DFT results

molecular O₂ interstitial defect in a-InGaZnO₄ cooled at a rate of 3 K ps⁻¹, void-adjacent site where it sits as triplet O₂ in charge state 0, neither O bonded to a metal | r2SCAN (remark: a learned potential made the glass; not checked against measurements, and a related check on crystals missed; one site in one model; includes a lasting rearrangement of the glass) | effective correlation energy U: 0.20 eV
an O vacancy holding two H in amorphous In-Ga-Zn oxide (In:Ga:Zn = 1:2:1) | HISS (remark: a learned potential made the glass; not checked against measurements; a larger cell would probably lower r2SCAN's barrier at some sites) | site-to-site spread (1σ) in the lowest elementary-step reaction barrier from two metal-coordinated H to H₂ at charge 0: 0.26 eV
ferroelectric o-phase (Pca21) Hf₀.₅Zr₀.₅O₂ (001) layer between two grounded W (110) contacts, 8 cation planes thick, ordered alloy, bcc W strained to fit the film, abrupt single-domain model, polarization counted from cubic fluorite, with 1/2 N added for each outermost cation at its top interface, at the bottom electrode | PBEsol on r²SCAN+rVV10 geometries (remark: the same calculation in r2SCAN+rVV10 missed its lab check; includes any change in the interface's bonding) | ΔφBn on switching P from pointing toward the electrode to pointing away from it: -0.27 eV
gas-phase abstraction Cu(iPr-amd) + CH3 → Cu(CH3CH(CH3)NC(CH2)NCH(CH3)CH3) + CH4, iPr-amd: N,N'-diisopropylacetamidinate | r²SCAN-D4//ωB97X-D3(BJ) (remark: the same calculation in ωB97M-V missed its lab check on transition metals' reaction enthalpies) | ΔrH(298 K): -42.6 kJ/mol
bare tungsten(110), trichloro(propyl)silane adsorbed, 1.13 nm² supercell | r²SCAN+rVV10 | energy change on adsorption of the intact molecule (negative if bound): -1.00 eV
reaction Ir(MeCp)(chd)(g) + 12 NH3(g) → Ir(s) + 12 HCN(g) + 39/2 H2(g), chd: 1,3-cyclohexadiene | ωB97M(2) with measured sublimation enthalpies (remark: the same calculation in ωB97M-V missed its lab check) | ΔrH(298 K): 21.21 eV
the Si vacancy on Si-terminated C49 TiSi2(110), top atoms shifted to the lowest form found in the cut's own cell | PBEsol (remark: not checked against measurements; this form of the face wouldn't be stable in equilibrium) | effective formation energy at 300 °C relative to the stoichiometric bulk crystal: -0.12 eV
gas-phase electron–PtCl₃ collision process yielding the PtCl₂⁺ fragment ion, a neutral Cl atom and 2 free electrons | r²SCAN-D4//ωB97X-D3(BJ) (remark: not checked against measurements) | thermochemical onset at 0 K: 12.44 eV
gaseous GeH2Me2, name: dimethylgermane | ωB97M-V without VV10//ωB97X-D3(BJ) (remark: not checked against measurements) | mean electronic polarisability at zero frequency: 8.81 Å3
amorphous Al2O3 with 7.2 OH per nm², reaction O-H* + butanal → O-(butanal·H)*, 1.11 nm² cell | HSE06-D3(BJ)//r²SCAN+rVV10 (remark: r2SCAN+rVV10 missed its lab check on barriers; one patch of a glass that a learned potential made; other bonds change too; the slab has a lower form) | transition-state energy referenced to the reactants at infinite separation: -0.13 eV
an isolated pair of neutral Be and Tl atoms, lowest electronic state found, classical scattering by the repulsive part of the potential, by centre-of-mass energy | scalar-relativistic Hartree-Fock (remark: not checked against measurements) | σMT(E = 100 eV): 2.70 Å² | σMT(E = 300 eV): 1.51 Å² | σMT(E = 1000 eV): 0.686 Å² | σMT(E = 3000 eV): 0.300 Å²
gas-phase dissociation Ir(C5Me5)(cod) → Ir(cod) + C5Me5, cod: 1,5-cyclooctadiene | ωB97M-V//ωB97X-D3(BJ) (remark: not checked against measurements) | ΔE_diss(0 K): 5.19 eV
W vacancy in freestanding monolayer WSi₂N₄ | rev-vdW-DF2 (remark: such values missed their lab check) | acceptor level (−1/0) above Ev: 0.96 eV | acceptor level (−1/0) below Ec: 1.12 eV | vacuum-referenced (0/-1) charge transition level: -4.39 eV | double acceptor level (−2/−1) above Ev: 1.87 eV | double acceptor level (−2/−1) below Ec: 0.21 eV | vacuum-referenced (-1/-2) charge transition level: -3.48 eV
180°-twisted (antiparallel) HfS₂ bilayer whose stacking slides from AbC AcB to AbC BaC, 4 GPa pressure applied perpendicular to the layers, first letter is the lowest site, anion sites in capitals | optB86b-vdW (remark: the same calculation in r2SCAN+rVV10 missed its lab check; sensitive to the choice of valence shells) | width of a shear stacking boundary according to the Frenkel-Kontorova model: 2.85 nm
bare ruthenium(0001), reaction HfI4 → HfI3* + I* at a full inhibitor layer of trimethoxy(propyl)silane (bound by Si(nPr)(OMe)3 → SiC6H15O3* + ½ H2; 1.9 per nm²), less one molecule per cell,, supercell area 1.57 nm², p_gas = 10 Pa | transition-state theory on r²SCAN+rVV10 (remark: not checked against measurements; an unconfirmed saddle; the product can fall back, so it assumes a further step that takes 1 s; with estimated vibrations) | log10(net TOF / s⁻¹) at 150 °C, without competing reactions: -1.0 | log10(net TOF / s⁻¹) at 250 °C, without competing reactions: -0.7 | log10(net TOF / s⁻¹) at 350 °C, without competing reactions: -0.5
an extra K atom in hydrogenated amorphous silicon carbonitride (SiCN:H) with 21% H, charge +1, Fermi level at mid-gap, mean over cells' lowest sites | PBEsol on r²SCAN geometries (remark: not checked against measurements; the glass is a bond-switching model; the guest binds to a flaw of the glass in some cells; the glass settled further in some cells) | E_sol vs. bulk K: -1.00 eV | solution energy referenced to the isolated K atom: -1.93 eV
an extra Ca atom in amorphous SiBCN with 8% H, charge +2, Fermi level at mid-gap, mean over cells' lowest sites | r²SCAN+rVV10 on r²SCAN geometries (remark: not checked against measurements; the glass is a bond-switching model; the guest binds to a flaw of the glass in some cells; the glass settled further in some cells) | E_sol vs. bulk Ca: -1.80 eV | solution energy referenced to the isolated Ca atom: -4.04 eV
methylated amorphous SiO₂ with 2.8 Si-CH₃/nm² and 1.4 OH/nm² (model of SiOCH), pentakis(dimethylamido)tantalum adsorbed on a full inhibitor layer of bis(dimethylamino)dimethylsilane (bound by SiMe2(NMe2)2 + H* → SiC4H12N* + C2H7N; 0.7 per nm²), 1.45 nm² supercell | ωB97M-V//r²SCAN+rVV10 (remark: not checked against measurements; one patch of a glass that a learned potential made; the slab may have a lower form) | energy change on adsorption of the intact molecule (negative if bound): -0.85 eV
free pair of neutral phosphorus and cesium atoms, for the lowest-energy unrestricted determinant found | scalar-relativistic CCSD(T) (remark: unlike r2SCAN's) | difference between the numbers of majority- and minority-spin electrons at 0.6 Å: 4 | difference between the numbers of majority- and minority-spin electrons at 1 Å: 0.00 | difference between the numbers of majority- and minority-spin electrons at 2.4 Å: 0.00
gas-phase reaction ZnH2 + HF → ZnHF + H2 | transition-state theory on ωB97M(2)//PBE0-D3(BJ) (remark: not checked against measurements; the barrier from the reactants' complex may be much higher) | log10 of the reaction frequency per molecule (s⁻¹) in 100 Pa of co-reactant at 200 °C: 0.4 | log10 of the reaction frequency per molecule (s⁻¹) in 100 Pa of co-reactant at 300 °C: 1.1 | log10 of the reaction frequency per molecule (s⁻¹) in 100 Pa of co-reactant at 400 °C: 1.6
the reaction CNH* → NH* + C* on Al-terminated Al3Ta(110) | harmonic transition-state theory on optB88-vdW//rev-vdW-DF2 (remark: the same calculation in rev-vdW-DF2 missed its lab check on barriers) | base-10 logarithm of the forward reaction rate constant in s⁻¹ at 200 °C: 5.4 | base-10 logarithm of the forward reaction rate constant in s⁻¹ at 300 °C: 6.7 | base-10 logarithm of the forward reaction rate constant in s⁻¹ at 400 °C: 7.6 | base-10 logarithm of the per-site reverse rate constant in s⁻¹ at 300 °C and unit coverages: 0.4
the gas-phase dissociation RhOBr⁻ → RhO + Br⁻ | ωB97M-V//ωB97X-D3(BJ) (remark: not checked against measurements) | ΔE of dissociation at 0 K: 2.48 eV
single K atom on freestanding 1H-NbS₂ monolayer with an S divacancy formed by removing the top and bottom S atoms of one column | rev-vdW-DF2 (remark: the same calculation in r2SCAN+rVV10 missed its lab check; a site away from the opening is lower) | adsorption energy at the most stable site, relative to the isolated atom (positive = bound): 3.25 eV | relative energy of the deepest site (zero: K atom in its bulk): -2.42 eV | energy relative to an adatom on the pristine sheet at its deepest site: 0.32 eV
free pair of neutral ruthenium and lead atoms, head-on impact, CM-frame energies, lowest electronic state obtained | scalar-relativistic MP2 (remark: not checked against measurements; lacks spin-orbit coupling, which matters here; far from CCSD(T), as second order isn't enough) | distance of closest approach at 1 eV: 1.930 angstrom | distance of closest approach at 3 eV: 1.866 angstrom | distance of closest approach at 10 eV: 1.724 angstrom
parallel-stacked bilayer InSe switched from AbbA BccB to AbbA CaaC by interlayer sliding, biaxial strain of -2%, stacking sequence read from the bottom up, capital letters denote anions | LDA (remark: not checked against measurements; the LDA lacks long-range dispersion) | interlayer binding energy per unit area: 9.85 meV/Å²
MgO(100) (clean surface), Cl atom (bonded to Si, and to Mg of the surface; one of 4 alike) of intact adsorbed SiCl4, adsorbed at an areal density of 0.71/nm² | r²SCAN on r²SCAN+rVV10 geometries (remark: a bond of the surface opens) | Cl Bader charge (ground state): -0.77 e | net Bader charge of the core-ionized chlorine atom, core-hole charge included: -0.02 e | ΔN_Bader of the adsorbate (core-hole state minus ground state, overestimates charge transfer): 0.14
LiSr₂Ge₃ (No. 58), r2SCAN-relaxed structure, c < a < b | r2SCAN | areal ballistic conductance for transport normal to the (001) plane: 0.265 ×10¹⁵ S/m² | areal ballistic conductance for transport normal to the (100) plane: 0.107 ×10¹⁵ S/m² | areal ballistic conductance for transport normal to the (010) plane: 0.0280 ×10¹⁵ S/m² | areal ballistic conductance for transport normal to the (110) plane: 0.0801 ×10¹⁵ S/m² | areal ballistic conductance for transport normal to the (101) plane: 0.249 ×10¹⁵ S/m² | areal ballistic conductance for transport normal to the (011) plane: 0.247 ×10¹⁵ S/m²
V_O near the Al₂O₃/Si(001) interface, 0.2 Å into the amorphous Al2O3 from interface 1, the upper (001) face of Si against Al2O3, total charge 0, reaction: among the atoms of the O vacancy + H2, a step that breaks Si-Si, Al-O, O-Al, O-Al and H-H and forms Si-H, Si-H, Si-H and Al-H | HISS (remark: one path at one site in one model; a more direct path may be much lower; not checked against measurements) | energy of the transition state with respect to the neutral site plus free H₂: 2.19 eV
(112̄0) 180° domain wall in wurtzite Al₀.₉₁₇Mg₀.₀₄₂Zr₀.₀₄₂N, armchair IDB, one random alloy configuration, 240 sites | PBEsol on r²SCAN+rVV10 geometries (remark: not checked against measurements) | σDW: 264 mJ/m² | mean energy barrier for one-step propagation of a planar domain wall: 261 mJ/m²
dissociative attachment process e + InCl₂(OH) → Cl + InCl(OH)⁻ in the gas phase | CCSD(T)//ωB97X-D3(BJ) (remark: not checked against measurements) | thermochemical onset at 0 K: 0.73 eV
amorphous In-Ga-Zn oxide (In:Ga:Zn = 1:1:4), 14 non-hydroxyl O atoms (those within 4 Å of the defect) at interstitial H (charge -1; as a hydroxyl; nearest metals Zn at 2.3 Å, In at 2.6 Å, Ga at 2.7 Å, In at 2.8 Å and Ga at 2.8 Å) | r2SCAN (remark: not checked against measurements; a learned potential made the glass; it may ionize in a larger cell; metals trap two of the electrons, and in HSE06 such forms are almost never as stable as charge +1; without the cell's charged background, about 0.2 eV higher per unit of positive charge) | average initial-state O 1s core-level binding energy shift relative to the same atoms in the defect-free structure: -0.05 eV
the reaction NH2NH* → NH2N* + H* on Mo(321) | r²SCAN+rVV10//rev-vdW-DF2 (remark: the same calculation in rev-vdW-DF2 missed its lab check) | Ea from the adsorbed reactant: 0.89 eV